Calculated properties

Q: What does PBEsol ΔSCF on r2SCAN+rVV10 geometries give for a C atom (in C6H18N3Sn; bonded to 3 H and N; one of 6 alike) of the adsorbed product of the step O-H* + Sn(NMe2)4 → O-Sn(NMe2)3* + HNMe2 on (OH + H)/Si(100)-(2×1) (one pair per dimer, all OH on one side of the row) (surface coverage 0.85 nm⁻²) (remark: its lab check passed, but had no case like this; the surface is metastable, as it has a lower form; the product may have lower forms)?
A: The core-level C 1s binding energy (from the vacuum level of the adsorbate-free surface, calibrated to one measured line) is 290.59 eV.

Q: What does DD-RSH-CAM give for a silver interstitial in orthorhombic strontium bismuth tantalate (Cmc21, orthorhombic) (remark: a further charge may be stable; a lower state may be missing; this method missed its lab check)?
A: The highest stable charge is 3 e and the lowest stable charge is 0.00 e.